{"compound": "a free-standing (112) film of 8 cation layers cut from tetragonal (P42/nmc) HfO2", "system": "indexed on a 3.6 × 3.6 × 5.2 Å cell, with 1 HCl taken up on each face per 36 Å² cell", "method": "r²SCAN+rVV10", "remark": "not checked against measurements; it may have no barrier to the lower form; sensitive to the arrangement of H; only metastable; the k-mesh can miss a band edge", "electron affinity (from the bulk band edge, mean of both faces) [eV]": 3.69}
{"compound": "m-Hf0.5Zr0.5O2 (100) slab in vacuum (P21/c, 6 cation layers)", "system": "2 H2O adsorbed on each side of the slab per 27 Å² cell, alternating Hf and Zr cation planes", "method": "r²SCAN+rVV10", "remark": "not checked against measurements; sensitive to the arrangement of H; the k-mesh can miss a band edge", "electron affinity (from the bulk band edge, mean of both faces) [eV]": 2.49}
{"compound": "m-ZrO2 (111) slab in vacuum (P21/c, 3 cation layers)", "system": "with 4 adsorbed H2O per face in a 49 Å² surface unit cell", "method": "one-shot HSE06 on r²SCAN+rVV10 orbitals and geometries", "remark": "not checked against measurements; sensitive to the arrangement of H; the k-mesh can miss a band edge", "electron affinity (from the bulk band edge, mean of both faces) [eV]": 1.79}